Simulation summary

| crystal | space group | system | method | remark | substitution energy [eV] |
|---|---|---|---|---|---|
| Cu2ZnGeTe4 | I-4 | Cr substituting for Ge, 1 in 4 | r2SCAN+rVV10 | doubtful: it includes the strain energy of another functional's geometry | 0.14 |
| monoclinic ordered W0.75Mo0.25 | C2/m | Ta dopant on a Mo site (Ta_{Mo}), 1 of 8 replaced | hybrid DFT (HSE06) | - | -0.57 |
| monoclinic TiSi2C3 | Cm | Bi dopant on a Si site (Bi_{Si}) (site 1 of 4), 1 of 16 replaced | DFT (r2SCAN) | - | 4.74 |
| BeZnS2 | P-4m2 | Cl substituting for S, 1 in 16 | hybrid DFT (HSE06) | - | 2.63 |